Simulation summary

CdPb3Se4 (space group Amm2, #38) was studied in M08-SO, where its calculated smallest direct gap equals 2.874 eV and its median energy of the optical transitions equals 5.216 eV.
Ba2CaO6Se (space group Fm-3m, #225) was studied in DFT-HSE06, where its calculated smallest direct gap equals 4.436 eV.
A 2D slab of GST124 (uniaxial ε = +2% along the shortest lattice translation) was studied in HSE06@PBE, where its calculated smallest direct gap equals 0.759 eV.
Ca2Cu2LaLuSe6 (space group Pm, #6) was studied in DFT-HSE06, where its calculated smallest direct gap equals 1.427 eV.
Within HSE12, Zr27O49 (space group P3m1) is found to have a calculated smallest direct gap of 0.935 eV.
Within rev-vdW-DF2, Al5As3Se3 (space group Pmm2, #25) (at a pressure of 1.5 GPa) is found to have a calculated smallest direct gap of 1.216 eV.
Within DFT-HSE06, Sn2SiGe3Se12 (space group P1) is found to have a calculated smallest direct gap of 2.150 eV.
Within GLLB-SC, InGa5Al2As8 (space group C2) is found to have a calculated smallest direct gap of 1.214 eV.
NaLa2O3H (space group Immm) was studied in DFT-HSE06, where its calculated smallest direct gap equals 3.927 eV.
Within HSE06+D3, Br2H2Si (space group C2/c, #15) (at a pressure of 4 GPa) is found to have a calculated smallest direct gap of 5.901 eV.
InAlPSb (space group P3m1) was studied in PBE0-1/3, where its calculated smallest direct gap equals 1.961 eV.
Within HSEsol, M'-lutetium tantalate (+1% (100) biaxial strain) is found to have a calculated smallest direct gap of 5.941 eV.